Simulation summary

According to DFT-LDA, Al3As2Sb [I-4m2, #119] has a shear sound speed (polycrystalline) of 3.019 km s⁻¹ and a θD^el of 345.6 K.